DFT results

According to DFT-HSE06, V₆CN₂ (space group P3̄1m) has a second-order elastic constant C33 of 514.5 GPa, a second-order elastic constant C44 of 156.9 GPa, a ν_VRH of 0.284, a polycrystalline longitudinal sound velocity of 9.003 km/s, a shear sound speed (polycrystalline) of 4.945 km/s and a θD from the mean sound velocity of 755.7 K.